When the aqueous half-reaction [VO2Cl2]⁻ + H2O + e⁻ ⇌ [VOCl2(OH)2]²⁻ is calculated with r2SCAN-D4/SMD//B3LYP-D4 with 12 explicit outer waters (remark: the method's mean absolute error on like measurements is 0.30 V), the standard reduction potential vs. SHE is 0.13 V. When TiCuGe (#62) (after r2SCAN structural relaxation, unit cell with b < a < c) is calculated with HSE06 + Boltzmann transport with a constant mean free path (remark: the same calculation in r2SCAN missed its lab check), the apparent charge-carrier density from the modulus of the mean Hall constant at 295 K is 2.51 ×10²² cm⁻³ and the ratio of Hall mobility to mean free path (in nm) at 295 K is 1.24 cm²/Vs. We ran RPBE//rev-vdW-DF2 on the elementary step TiH(CH3)Cl2* + H* ⟶ Ti(CH3)Cl2* + H2* on Al-terminated γ-phase TiAl(110) (remark: this method puts whole depositions too far uphill; may include the slab's own magnetism) and found that its energy change of the surface reaction, each species adsorbed on its own is 0.81 eV. When CoCp adsorbed on Co/Si-terminated CoSi(100) is calculated with rev-vdW-DF2, the net adsorbate charge (Bader partitioning of the electron density) is -0.20 e, the work function change upon adsorption at one adsorbate per 1.17 nm² is -0.46 eV and the top harmonic vibrational frequency of the adsorbed species is 3147 cm⁻¹. We ran scalar-relativistic r2SCAN on the isolated neutral Os–Pt diatomic system (lowest of the calculated electronic states) and found that its relative energy E_rel of the second-lowest vs. the lowest electronic configuration found at 2 Å is 0.57 eV and its relative energy E_rel of the second-lowest vs. the lowest electronic configuration found at 2.2 Å is 0.20 eV. We ran HSE06 on r2SCAN+rVV10 geometries on a 4-layer stack of H-MoTe2 in AbA BcB CbC AcA stacking (sites lettered from the bottom, anions in capitals) (remark: not checked against measurements) and found that its layer 1 character of the conduction-band minimum (bottom layer = 1) is 16 %, its layer 2 character of the conduction-band minimum (bottom layer = 1) is 34 %, its layer 3 character of the conduction-band minimum (bottom layer = 1) is 34 % and its layer 4 character of the conduction-band minimum (bottom layer = 1) is 16 %. When a Zn atom (bonded to 5 O; to 4 O without the defect; 3.90 Å from the defect) at interstitial H (charge -1; as a hydroxyl; nearest metals Zn at 2.4 Å, Zn at 2.6 Å, In at 2.8 Å, In at 2.8 Å and In at 2.9 Å) in InGaZnO4 in the amorphous state is calculated with r2SCAN (remark: such values missed their lab check; a learned potential made the glass; it may ionize in a larger cell; metals trap two of the electrons, and in HSE06 such forms are almost never as stable as charge +1), the ⁶⁷Zn C_Q is -20.5 MHz and the asymmetry parameter of the nuclear quadrupole interaction is 0.33. We ran transition-state theory on r2SCAN+rVV10 on the etch step (*N)2(*NH)Si(CH3) + H2O(g) → (*N)2Si(CH3)(OH)···*NH2 (H2O adding across the Si-N back bond (to *NH)) on β-Si3N4(0001) with 6.0 NH2 and 6.0 NH per nm² (1.50 nm² cell) (remark: this method missed its lab check on barriers) and found that its common logarithm of the rate in s⁻¹ per empty site for crossing the barrier from the gas at 1 Torr and 25 °C is -24.9, its common logarithm of the rate in s⁻¹ per empty site for crossing the barrier from the gas at 1 Torr and 250 °C is -13.6, its common logarithm of the rate in s⁻¹ per empty site for crossing the barrier from the gas at 1 Torr and 600 °C is -7.4, its log base 10 of the per-second reaction rate constant of the adsorbed species at 25 °C is -22.7, its log base 10 of the per-second reaction rate constant of the adsorbed species at 250 °C is -7.8 and its log base 10 of the per-second reaction rate constant of the adsorbed species at 600 °C is 0.1.